r²SCAN run on RuNb5Ta2 [Pbam] finished: interband ε2 (0.5 eV) = 79, interband ε2 (0.75 eV) = 55, interband ε2 (1 eV) = 39, interband ε2 (1.25 eV) = 31, interband ε2 (1.5 eV) = 25, interband ε2 (2 eV) = 24
r²SCAN run on La2Pd4BiAs3 [P-4m2] finished: interband ε2 (0.5 eV) = 53, interband ε2 (0.75 eV) = 38, interband ε2 (1 eV) = 28, interband ε2 (1.25 eV) = 21, interband ε2 (1.5 eV) = 15, interband ε2 (2 eV) = 15
r2SCAN+rVV10 run on Hg3CdH4 [Immm] finished: interband ε2 (3 eV) = 4.4, interband ε2 (5 eV) = 2.9
r²SCAN run on Ni2NdSi2 [I4/mmm] finished: interband ε2 (0.5 eV) = 60, interband ε2 (0.75 eV) = 33, interband ε2 (1 eV) = 18, interband ε2 (1.25 eV) = 14, interband ε2 (1.5 eV) = 12, interband ε2 (2 eV) = 8.7
r²SCAN run on WTa2Zr [P4/mmm] finished: interband ε2 (3 eV) = 18, interband ε2 (5 eV) = 19
r²SCAN run on CoZr2 [Cmcm] finished: interband ε2 (0.5 eV) = 68, interband ε2 (0.75 eV) = 42, interband ε2 (1 eV) = 35, interband ε2 (1.25 eV) = 31, interband ε2 (1.5 eV) = 31, interband ε2 (2 eV) = 24
r²SCAN run on Hf2FeCu [Fm-3m] finished: interband ε2 (3 eV) = 11, interband ε2 (5 eV) = 11
r²SCAN run on Cu2Pd5Si [Pbam] finished: interband ε2 (3 eV) = 10, interband ε2 (5 eV) = 5.6
r2SCAN+rVV10 run on AgMgSnSe4 [Imma] finished: interband ε2 (3 eV) = 4.7, interband ε2 (5 eV) = 7.9
r²SCAN run on AlRhCa [Pbcm] finished: interband ε2 (0.5 eV) = 54, interband ε2 (0.75 eV) = 37, interband ε2 (1 eV) = 32, interband ε2 (1.25 eV) = 22, interband ε2 (1.5 eV) = 22, interband ε2 (2 eV) = 15
r²SCAN run on CoFe2B2 [P4/mbm] finished: interband ε2 (3 eV) = 15, interband ε2 (5 eV) = 8.5
r²SCAN run on Zr2Rh3Si4 [Cmce] finished: interband ε2 (0.5 eV) = 51, interband ε2 (0.75 eV) = 35, interband ε2 (1 eV) = 31, interband ε2 (1.25 eV) = 28, interband ε2 (1.5 eV) = 25, interband ε2 (2 eV) = 19
r²SCAN run on RuTaSrAs2 [I-4m2] finished: interband ε2 (0.5 eV) = 23, interband ε2 (0.75 eV) = 17, interband ε2 (1 eV) = 19, interband ε2 (1.25 eV) = 21, interband ε2 (1.5 eV) = 15, interband ε2 (2 eV) = 9.9
r²SCAN run on Ta9Co2S6 [P-62m] finished: interband ε2 (0.5 eV) = 32, interband ε2 (0.75 eV) = 22, interband ε2 (1 eV) = 21, interband ε2 (1.25 eV) = 21, interband ε2 (1.5 eV) = 21, interband ε2 (2 eV) = 19
r²SCAN run on Mg3InGa7 [Cmcm] finished: interband ε2 (3 eV) = 14, interband ε2 (5 eV) = 2.6
r²SCAN run on Ir2TiMg2 [Cmmm] finished: interband ε2 (0.5 eV) = 32, interband ε2 (0.75 eV) = 23, interband ε2 (1 eV) = 16, interband ε2 (1.25 eV) = 17, interband ε2 (1.5 eV) = 23, interband ε2 (2 eV) = 28
r²SCAN run on In3ZrSc4 [I4/mmm] finished: interband ε2 (0.5 eV) = 76, interband ε2 (0.75 eV) = 47, interband ε2 (1 eV) = 40, interband ε2 (1.25 eV) = 29, interband ε2 (1.5 eV) = 20, interband ε2 (2 eV) = 19
r²SCAN run on GaVNbC [P-3m1] finished: interband ε2 (0.5 eV) = 42, interband ε2 (0.75 eV) = 25, interband ε2 (1 eV) = 31, interband ε2 (1.25 eV) = 27, interband ε2 (1.5 eV) = 21, interband ε2 (2 eV) = 20
r²SCAN run on ZnAuCuSc [F-43m] finished: interband ε2 (0.5 eV) = 56, interband ε2 (0.75 eV) = 46, interband ε2 (1 eV) = 42, interband ε2 (1.25 eV) = 24, interband ε2 (1.5 eV) = 14, interband ε2 (2 eV) = 5.9
r²SCAN run on Ir5Ta4Zr [P4/mmm] finished: interband ε2 (3 eV) = 26, interband ε2 (5 eV) = 14
r²SCAN run on ZnNi2Ba [Pmma] finished: interband ε2 (0.5 eV) = 29, interband ε2 (0.75 eV) = 28, interband ε2 (1 eV) = 27, interband ε2 (1.25 eV) = 21, interband ε2 (1.5 eV) = 20, interband ε2 (2 eV) = 16
r²SCAN run on Ca2Pt6AsP [Pmmn] finished: interband ε2 (3 eV) = 10, interband ε2 (5 eV) = 5.8
r²SCAN run on HfTiRu2 [P4/mmm] finished: interband ε2 (3 eV) = 28, interband ε2 (5 eV) = 15
r²SCAN run on Al7MgLa2 [P-4m2] finished: interband ε2 (3 eV) = 18, interband ε2 (5 eV) = 6.2